DFT results

Formula	System	Theory	Remark	Initial-state O 1s binding-energy shift (relative to its element's mean in the defect-free film) [eV]	Initial-state O 1s binding-energy shift (relative to the same atom without the defect) [eV]
amorphous In-Ga-Zn-O (In:Ga:Zn = 1:1:2)	O atom (bonded to 1 In, 1 Ga and 1 Zn; 3.59 Å from the defect) at interstitial H (charge +1; as a hydroxyl; nearest metals Ga at 2.4 Å, Ga at 2.6 Å, In at 2.8 Å, Zn at 3.1 Å and In at 3.3 Å)	r2SCAN	not checked against measurements; a learned potential made the glass; without the cell's charged background, about 0.2 eV higher per unit of positive charge; with the core hole its sign may differ	-0.12	0.21
amorphous In-Ga-Zn oxide (In:Ga:Zn = 2:1:1)	O atom (bonded to 3 In and 1 Zn; 3.06 Å from the defect) at an O vacancy (charge +2; the missing O was bonded to 2 In and 2 Ga; nearest metals In at 2.2 Å, In at 2.5 Å, Ga at 2.5 Å, Ga at 2.6 Å and In at 3.0 Å)	r2SCAN	not checked against measurements; a learned potential made the glass; includes a lasting rearrangement of the glass; without the cell's charged background, about 0.2 eV higher per unit of positive charge; with the core hole its sign may differ	0.15	0.10
amorphous InGaZnO4 of low density (5.24 g/cm³)	O atom (neighbours Ga at 1.91 Å (which has 4 O), Zn at 1.92 Å (4 O), Ga at 1.94 Å (4 O), Zn at 2.43 Å (4 O); 2.71 Å from the defect) at an O vacancy (charge +2; the missing O was bonded to 2 In and 2 Zn; nearest metals In at 2.0 Å, Zn at 2.2 Å, Zn at 2.3 Å, Ga at 3.4 Å and Ga at 3.8 Å)	r2SCAN	not checked against measurements; a learned potential made the glass; includes a lasting rearrangement of the glass; without the cell's charged background, about 0.2 eV higher per unit of positive charge; with the core hole its sign may differ	0.82	0.70
amorphous In-Ga-Zn oxide (In:Ga:Zn = 1:3:2)	O atom (bonded to 2 In, 1 Ga and 1 Zn; 3.31 Å from the defect) at interstitial H (charge -1; as a hydroxyl; nearest metals Zn at 2.2 Å, Ga at 2.5 Å, Ga at 2.7 Å, In at 2.8 Å and Ga at 3.0 Å)	r2SCAN	not checked against measurements; a learned potential made the glass; it may ionize in a larger cell; metals trap two of the electrons, and in HSE06 such forms are almost never as stable as charge +1; includes a lasting rearrangement of the glass; without the cell's charged background, about 0.2 eV higher per unit of positive charge; with the core hole its sign may differ	-0.02	0.09
amorphous In-Ga-Zn oxide (In:Ga:Zn = 1:3:6)	O atom (bonded to 1 Ga and 3 Zn; to 1 Ga and 2 Zn without the defect; 2.94 Å from the defect) at interstitial H (charge -1; as a hydroxyl; nearest metals Zn at 2.4 Å, Zn at 2.4 Å, Zn at 2.6 Å, Ga at 2.7 Å and Ga at 2.8 Å)	r2SCAN	not checked against measurements; a learned potential made the glass; metals trap two of the electrons, and in HSE06 such forms are almost never as stable as charge +1; includes a lasting rearrangement of the glass; without the cell's charged background, about 0.2 eV higher per unit of positive charge; with the core hole its sign may differ	-0.47	-0.25
amorphous In-Ga-Zn-O (In:Ga:Zn = 3:1:1)	O atom (bonded to 2 In and 1 Ga; to 3 In and 1 Ga without the defect; 2.81 Å from the defect) at interstitial H (charge -1; as H on metal; nearest metals In at 2.0 Å, In at 2.0 Å, In at 2.8 Å, In at 2.9 Å and In at 3.0 Å)	r2SCAN	not checked against measurements; a learned potential made the glass; usually not the lowest form at this charge; includes a lasting rearrangement of the glass; without the cell's charged background, about 0.2 eV higher per unit of positive charge; with the core hole its sign may differ	-0.31	-0.17
In₂O₃ (amorphous)	O atom (bonded to 3 In; 3.16 Å from the defect) at an O vacancy (charge 0; the missing O was bonded to 3 In; nearest metals In at 1.8 Å, In at 1.8 Å, In at 2.5 Å, In at 3.4 Å and In at 3.7 Å)	r2SCAN	not checked against measurements; a learned potential made the glass; with the core hole its sign may differ	0.04	0.01
amorphous indium zinc oxide with an atomic In:Zn ratio of 2:1	O atom (bonded to 2 In and 2 Zn; 3.54 Å from the defect) at interstitial H (charge -1; as a hydroxyl; nearest metals In at 2.6 Å, Zn at 2.7 Å, In at 2.7 Å, In at 2.7 Å and Zn at 2.8 Å)	r2SCAN	not checked against measurements; a learned potential made the glass; it may ionize in a larger cell; metals trap two of the electrons, and in HSE06 such forms are almost never as stable as charge +1; without the cell's charged background, about 0.2 eV higher per unit of positive charge; with the core hole its sign may differ	-0.09	0.06
amorphous indium zinc oxide with an atomic In:Zn ratio of 1:3	O atom (bonded to 1 In and 3 Zn; 2.70 Å from the defect) at an O vacancy holding two H (charge +2; as one H on metal and a hydroxyl; the missing O was bonded to 3 In and 1 Zn; nearest metals Zn at 2.1 Å, In at 2.1 Å, In at 2.2 Å, In at 2.7 Å and Zn at 2.8 Å)	r2SCAN	not checked against measurements; a learned potential made the glass; without the cell's charged background, about 0.2 eV higher per unit of positive charge; with the core hole its sign may differ	0.01	-0.01
amorphous In-Ga-Zn-O (In:Ga:Zn = 4:1:1)	O atom (bonded to 3 In; 3.02 Å from the defect) at interstitial H (charge +1; as a hydroxyl; nearest metals Zn at 2.5 Å, In at 2.6 Å, Ga at 2.6 Å, In at 2.7 Å and In at 3.0 Å)	r2SCAN	not checked against measurements; a learned potential made the glass; without the cell's charged background, about 0.2 eV higher per unit of positive charge; with the core hole its sign may differ	-0.17	0.00
amorphous indium gallium oxide with an atomic In:Ga ratio of 2:1	O atom (bonded to 2 In and 2 Ga; 3.70 Å from the defect) at interstitial H (charge -1; as H on metal; nearest metals In at 1.8 Å, In at 2.2 Å, Ga at 2.3 Å, In at 2.6 Å and Ga at 3.5 Å)	r2SCAN	not checked against measurements; a learned potential made the glass; usually not the lowest form at this charge; without the cell's charged background, about 0.2 eV higher per unit of positive charge; with the core hole its sign may differ	0.04	-0.01
amorphous In-Ga-Zn oxide (In:Ga:Zn = 2:2:1)	O atom (bonded to 2 In, 1 Ga and 1 Zn; 3.84 Å from the defect) at interstitial H (charge +1; as a hydroxyl; nearest metals Ga at 2.3 Å, Ga at 2.5 Å, Zn at 2.6 Å, In at 2.7 Å and Zn at 3.2 Å)	r2SCAN	not checked against measurements; a learned potential made the glass; without the cell's charged background, about 0.2 eV higher per unit of positive charge; with the core hole its sign may differ	-0.39	0.12
amorphous In-Ga-Zn-O (In:Ga:Zn = 1:2:1)	O atom (bonded to 1 In, 2 Ga and 1 Zn; 3.19 Å from the defect) at an O vacancy holding one H (charge +1; as H on metal; the missing O was bonded to 1 Ga and 3 Zn; nearest metals Zn at 1.7 Å, Zn at 1.9 Å, Zn at 2.1 Å, Ga at 2.7 Å and In at 3.5 Å)	r2SCAN	not checked against measurements; a learned potential made the glass; without the cell's charged background, about 0.2 eV higher per unit of positive charge; with the core hole its sign may differ	0.22	0.11
amorphous In-Ga-Zn-O (In:Ga:Zn = 4:2:3)	O atom (bonded to 2 In, 1 Ga and 1 Zn; 3.26 Å from the defect) at an O vacancy (charge 0; the missing O was bonded to 3 In and 1 Zn; nearest metals Zn at 1.8 Å, In at 2.1 Å, In at 2.6 Å, In at 2.7 Å and Ga at 3.1 Å)	r2SCAN	not checked against measurements; a learned potential made the glass; with the core hole its sign may differ	0.61	0.17
amorphous gallium zinc oxide with an atomic Ga:Zn ratio of 1:1	O atom (bonded to 2 Ga and 2 Zn; 3.01 Å from the defect) at an O vacancy holding one H (charge +1; as H on metal; the missing O was bonded to 2 Ga and 2 Zn; nearest metals Zn at 1.8 Å, Zn at 2.0 Å, Ga at 2.5 Å, Zn at 3.0 Å and Ga at 3.0 Å)	r2SCAN	not checked against measurements; a learned potential made the glass; without the cell's charged background, about 0.2 eV higher per unit of positive charge; with the core hole its sign may differ	0.61	0.03
amorphous indium zinc oxide with an atomic In:Zn ratio of 1:1	O atom (bonded to 3 In and 1 Zn; 3.63 Å from the defect) at an O vacancy (charge 0; the missing O was bonded to 1 In and 3 Zn; nearest metals In at 1.7 Å, Zn at 1.7 Å, Zn at 1.7 Å, Zn at 2.6 Å and Zn at 3.3 Å)	r2SCAN	not checked against measurements; a learned potential made the glass; with the core hole its sign may differ	0.29	-0.12